Computed values

At the MACE-MPA-0 (machine-learned potential) level, Cd3ZnS2Se2 in P3m1 shows a formation energy of -0.65 eV per atom.

At the SevenNet-l3i5 (machine-learned potential) level, MnFePtCo in Pmmm shows a formation energy of -0.16 eV per atom.

At the MACE-MPA-0 (machine-learned potential) level, WMoTiSi3 in Amm2 shows a formation energy of -0.34 eV per atom.

According to DFT-PBE, La2MnSiO6 in P4/mmm (remark: doubtful: it includes the strain energy of another functional's geometry) has a formation energy of -2.77 eV per atom.